| formula | space group | case | method | remark | WF [eV] |
|---|---|---|---|---|---|
| Co3Pt2Al | - | (110) film, about 8 Å thick ({110} on the underlying tetragonal axes), with Ti for the outermost Al | SOGGA | - | 4.8 |
| (001)-oriented Mg₄Co surface | No. 15 | t_film = 3.9 Å | rMS-RPBEl | doubtful | 3.3 |
| (110)-oriented Ta₂W surface | No. 63 | t_film = 9.4 Å | DFT-PBEsol | - | 3.9 |
| (110)-oriented MgZrPtAg surface | No. 216 | t_film = 9.3 Å | HSE12s | - | 3.9 |